Simulation summary

Ta4IrPdNi2Si8 [Cm] | GAM (remark: doubtful: it includes the strain energy of another functional's geometry) | Ta2PdNiSi4–Ta2IrNiSi4 mixing energy (Pm endmembers as reference): 9.897 meV/atom